DFT results

| Crystal | System | Theory | Remark | Result |
|---|---|---|---|---|
| non-crystalline SiO2 with 4.1 surface OH groups per square nanometer | reaction O-H* + Mo(NtBu)2(NMe2)2 → O-Mo(NtBu)2(NMe2)* + HNMe2 (Mo(NtBu)2(NMe2)2 = bis(tert-butylimido)bis(dimethylamido)molybdenum) at a full inhibitor layer of butylphosphonic acid (bound by BuPO3H2 + OH* → PC4H10O3* + H2O; 3.4 per nm²), less one molecule per cell,, 1.45 nm² cell, gas at 10 Pa | transition-state theory on HSE06-D3(BJ)//r2SCAN+rVV10 | not checked against measurements; a lower path may exist; one patch of a glass that a learned potential made; the slab has a lower form; with estimated vibrations | log10 of the forward rate constant from the adsorbed state (s⁻¹) at 250 °C -1.7 |
| OH/NH-covered β-Si3N4(0001), with 6.0 OH nm⁻² and 6.0 NH nm⁻² | reaction O-H* + Hf(NMe2)4 → O-Hf(NMe2)3* + HNMe2 (Hf(NMe2)4 = tetrakis(dimethylamido)hafnium) at a full inhibitor layer of bis(dimethylamino)dimethylsilane (bound by SiMe2(NMe2)2 + H* → SiC4H12N* + C2H7N; 2.0 per nm²), less one molecule per cell,, 1.50 nm² cell, gas at 10 Pa | transition-state theory on rev-vdW-DF2//r2SCAN+rVV10 | not checked against measurements; an unconfirmed saddle; the slab has a lower form; with estimated vibrations | log10 of the forward rate constant from the adsorbed state (s⁻¹) at 250 °C 11.7; log10 of the backward rate constant (s⁻¹) at 250 °C 10.8; log10 of the reactive sticking coefficient at 250 °C 0.0 |
| clean Cu(111) | reaction [C4H9S]* + Hf(NEtMe)4 → NEtMe* + [C4H9S]Hf(NEtMe)3* (Hf(NEtMe)4 = tetrakis(ethylmethylamido)hafnium) at a full inhibitor layer of butanethiol (bound by BuSH → C4H9S* + ½ H2; 6.1 per nm²), 1.48 nm² cell, gas at 10 Pa | transition-state theory on optB88-vdW//r2SCAN+rVV10 | not checked against measurements; a higher saddle may lie on the way; a surface atom is drawn up, over an unknown barrier; an inhibitor lifts off the surface, over an unknown barrier; from a constrained structure, not a true saddle; with estimated vibrations | log10 of the forward rate constant from the adsorbed state (s⁻¹) at 250 °C -5.0 |
| bare Ru(0001) | reaction [C3H9OSi]* + Hf(NMe2)4 → NMe2* + [C3H9OSi]Hf(NMe2)3* (Hf(NMe2)4 = tetrakis(dimethylamido)hafnium) at a full inhibitor layer of methoxytrimethylsilane (bound by SiMe3(OMe) → SiC4H11O* + ½ H2; 2.5 per nm²), 1.57 nm² cell, gas at 10 Pa | transition-state theory on rev-vdW-DF2//r2SCAN+rVV10 | not checked against measurements; from a constrained structure, not a true saddle; with estimated vibrations | log10 of the forward rate constant from the adsorbed state (s⁻¹) at 250 °C -3.5 |
| non-crystalline Ta2O5 with 4.7 surface OH groups per square nanometer | reaction Ru(tmm)(CO)3 → Ru(tmm)(CO)2* + CO (Ru(tmm)(CO)3 = tricarbonyl(trimethylenemethane)ruthenium) at a full inhibitor layer of ethanol (bound by EtOH + OH* → C2H5O* + H2O; 4.7 per nm²), 1.27 nm² cell, gas at 10 Pa | transition-state theory on rev-vdW-DF2//r2SCAN+rVV10 | not checked against measurements; a surface atom is drawn up, over an unknown barrier; from a constrained structure, not a true saddle; one patch of a glass that a learned potential made; the slab has a lower form; with estimated vibrations | log10 of the forward rate constant from the adsorbed state (s⁻¹) at 250 °C -21.8 |
| non-crystalline HfO2 with 6.7 surface OH groups per square nanometer | reaction HfCl4 → HfCl3* + Cl* at a full inhibitor layer of trimethoxy(propyl)silane (bound by Si(nPr)(OMe)3 + H* → SiC5H13O2* + CH4O; 2.5 per nm²), less one molecule per cell,, 1.19 nm² cell, gas at 10 Pa | transition-state theory on HSE06-D3(BJ)//r2SCAN+rVV10 | not checked against measurements; from a constrained structure, not a true saddle; one patch of a glass that a learned potential made; with estimated vibrations | log10 of the forward rate constant from the adsorbed state (s⁻¹) at 250 °C 2.7 |
| clean Mo(110) | reaction Mo(NtBu)2(NMe2)2 → Mo(NtBu)(NMe2)2* + NtBu* (Mo(NtBu)2(NMe2)2 = bis(tert-butylimido)bis(dimethylamido)molybdenum) at a full inhibitor layer of 3-hexyne (bound by hexyne → C6H9* + ½ H2; 3.3 per nm²), less one molecule per cell,, 1.54 nm² cell, gas at 10 Pa | transition-state theory on rev-vdW-DF2//r2SCAN+rVV10 | not checked against measurements; a higher saddle may lie on the way; from a constrained structure, not a true saddle; the inhibitors move aside, over an unknown barrier; with estimated vibrations | log10 of the forward rate constant from the adsorbed state (s⁻¹) at 250 °C -21.0 |
| clean W(110) | reaction Hf(NEtMe)4 → Hf(NEtMe)3* + NEtMe* (Hf(NEtMe)4 = tetrakis(ethylmethylamido)hafnium), 1.13 nm² cell, gas at 10 Pa | transition-state theory on optB88-vdW//r2SCAN+rVV10 | r2SCAN+rVV10 missed its lab check on sticking probabilities; crowded by its periodic images; with estimated vibrations | log10 of the forward rate constant from the adsorbed state (s⁻¹) at 250 °C 8.0 |
| non-crystalline Al2O3 with 7.2 surface OH groups per square nanometer | reaction O-H* + MoCl5 → O-MoCl4* + HCl at a full inhibitor layer of methanesulfonic acid (bound by MeSO3H + OH* → CH3SO3* + H2O; 3.6 per nm²), 1.11 nm² cell, gas at 10 Pa | transition-state theory on HSE06-D3(BJ)//r2SCAN+rVV10 | not checked against measurements; a surface atom is drawn up, over an unknown barrier; an unconfirmed saddle; one patch of a glass that a learned potential made; other bonds change too; the slab has a lower form; with estimated vibrations | log10 of the forward rate constant from the adsorbed state (s⁻¹) at 400 °C -2.2 |
| bare Co(0001) | reaction Ru(tmm)(CO)3 → Ru(tmm)(CO)2* + CO* (Ru(tmm)(CO)3 = tricarbonyl(trimethylenemethane)ruthenium) at a full inhibitor layer of acetic acid (bound by AcOH → C2H3O2* + ½ H2; 6.8 per nm²), less one molecule per cell,, 1.47 nm² cell, gas at 10 Pa | transition-state theory on rev-vdW-DF2//r2SCAN+rVV10 | not checked against measurements; from a constrained structure, not a true saddle; the inhibitors move aside, over an unknown barrier; the top may be a constrained point on the way into the layer; with estimated vibrations | log10 of the forward rate constant from the adsorbed state (s⁻¹) at 250 °C -9.5 |
| Si(100)-(2×1), with one Cl on each dimer atom | reaction BuSH → SBu* + H* (by S-H scission, opening one of the surface's Si-Si bonds; BuSH = butanethiol), 1.18 nm² cell, gas at 10 Pa | transition-state theory on HSE06-D3(BJ)//r2SCAN+rVV10 | r2SCAN+rVV10 missed its lab check on sticking probabilities; with estimated vibrations | log10 of the forward rate constant from the adsorbed state (s⁻¹) at 250 °C -3.0 |
| non-crystalline TiO2 with 4.1 surface OH groups per square nanometer | reaction MoCl5 → MoCl4* + Cl* at a full inhibitor layer of aniline (bound by aniline + OH* → C6H6N* + H2O; 2.7 per nm²), 1.46 nm² cell, gas at 10 Pa | transition-state theory on HSE06-D3(BJ)//r2SCAN+rVV10 | not checked against measurements; its electronic state is in doubt; one patch of a glass that a learned potential made; with estimated vibrations | log10 of the forward rate constant from the adsorbed state (s⁻¹) at 400 °C 8.5 |
| bare C54-TiSi2(001) | reaction Ru(acac)2(CO)2 → Ru(acac)2(CO)* + CO* (with further changes of bonds; Ru(acac)2(CO)2 = bis(acetylacetonato)dicarbonylruthenium), 1.57 nm² cell, gas at 10 Pa | transition-state theory on optB88-vdW//r2SCAN+rVV10 | r2SCAN+rVV10 missed its lab check on sticking probabilities; a lower path may exist; a lower, reacted state exists; includes a rearrangement of the surface; the adsorbed molecule has a nearly broken bond; the slab has a lower form; with estimated vibrations | log10 of the forward rate constant from the adsorbed state (s⁻¹) at 250 °C -8.0 |